Calculated properties

orthorhombic thorium diantimonide (Cmme, #67), substitutional lead impurity at the antimony site (5-fold site), under +1.5% of biaxial strain in the (110) plane, 1 in 16 by PET-MAD-S 1.6 (machine-learned potential) => substitution energy 1.67 eV
W3MoS2Se6 (P3m1), As substituting for S (next to 3 Mo), 1 in 6 by PET-OMat-S+D3(BJ) (machine-learned potential) => substitution energy 1.65 eV
CrB-type nickel monoboride, substitutional silver impurity at the nickel site, 1 in 12 by PBEsol => substitution energy 3.13 eV
tetragonal ordered W$_{0.5}$Mo$_{0.5}$GeSi (P4mm, #99), substitutional niobium impurity at the tungsten site, 1 in 4 by PBEsol (remark: doubtful: it includes the strain energy of another functional's geometry) => substitution energy -0.77 eV
trigonal Ga$_{3}$P$_{2}$As (P3m1, #156), substitutional silicon impurity at the phosphorus site (site 2 of 2), 1 in 8 by MS2 => substitution energy 1.97 eV
monoclinic ordered NbAs$_{0.75}$P$_{0.25}$ (Cm, #8), substitutional carbon impurity at the phosphorus site, 1 in 6 by PET-OMAD-S (machine-learned potential) => substitution energy 2.44 eV
tetragonal CuHf$_{2}$Sb$_{3}$ (P$\bar{4}$m2, #115), substitutional zinc impurity at the copper site, 1 in 4 by PET-MAD-S 1.6 (machine-learned potential) => substitution energy -0.38 eV
monoclinic ordered In$_{0.4}$Al$_{0.6}$Sb$_{0.4}$As$_{0.6}$ (Cm, #8), substitutional tin impurity at the antimony site (next to 1 Al and 3 In), 1 in 6 by LDA (remark: doubtful: it includes the strain energy of another functional's geometry) => substitution energy 0.71 eV
hexagonal rhenium diboride, substitutional carbon impurity at the boron site, 1 in 16 by PET-OMAD-S (machine-learned potential) => substitution energy 1.51 eV
corderoite (Hg$_{3}$S$_{2}$Cl$_{2}$), substitutional selenium impurity at the sulfur site, 1 in 8 by r²SCAN+D3(BJ) (remark: doubtful: it includes the strain energy of another functional's geometry) => substitution energy -0.01 eV
trigonal ordered InAs$_{0.5}$P$_{0.5}$ (P3m1, #156), substitutional iron impurity at the indium site (next to 1 As and 3 P), 1 in 18 by PBEsol => substitution energy 1.68 eV
PtSSe (P3m1), Al substituting for Pt (next to 6 Se), 1 in 8 by LDA (remark: doubtful: it includes the strain energy of another functional's geometry) => substitution energy -1.29 eV
triclinic Sc$_{4}$In$_{3}$N$_{7}$ (P$\bar{1}$, #2), substitutional selenium impurity at the nitrogen site (next to 3 In and 3 Sc), 1 in 14 by SevenNet-l3i5 (machine-learned potential) => substitution energy 2.01 eV
orthorhombic ordered Sc$_{0.75}$In$_{0.25}$N (Cmmm, #65), substitutional mercury impurity at the indium site, 1 in 4 by LDA => substitution energy 3.22 eV
InGaZnO4 (R3m), Al substituting for Zn, 1 in 4 by LDA (remark: doubtful: it includes the strain energy of another functional's geometry) => substitution energy -2.85 eV
Co3PdGeSi3 (R3), Zn substituting for Ge, 1 in 4 by PET-OMat-S (machine-learned potential) => substitution energy -0.40 eV
orthorhombic silver indium sulfide (Fdd2, #43), substitutional lead impurity at the silver site, under -1% of biaxial strain in the (110) plane, 1 in 8 by r2SCAN => substitution energy 1.11 eV
Mo3CrCN3 (P3m1), O substituting for C, 1 in 4 by LDA (remark: doubtful: it includes the strain energy of another functional's geometry) => substitution energy -2.06 eV
D024 HfPt$_{3}$, substitutional niobium impurity at the hafnium site (site 1 of 2), 1 in 8 by r²SCAN+rVV10 => substitution energy 2.22 eV
tetragonal LiBeAs (P4/nmm, #129), substitutional germanium impurity at the arsenic site, 1 in 8 by SevenNet-l3i5 (machine-learned potential) => substitution energy 0.93 eV
In2GaAlSb4 (Pmm2), Pb substituting for In, 1 in 8 by PBEsol (remark: doubtful) => substitution energy 0.76 eV
orthorhombic Ba$_{2}$TiSnO$_{6}$ (Pmm2, #25), substitutional nitrogen impurity at the oxygen site (site 5 of 5), 1 in 24 by PBE => substitution energy 5.16 eV
double perovskite Ba$_{2}$AgO$_{6}$I, substitutional bromine impurity at the iodine site, 1 in 4 by PBEsol => substitution energy 3.68 eV
Ag (Fm-3m), Li substituting for Ag, 1 in 27 by PBEsol (remark: doubtful) => substitution energy -0.55 eV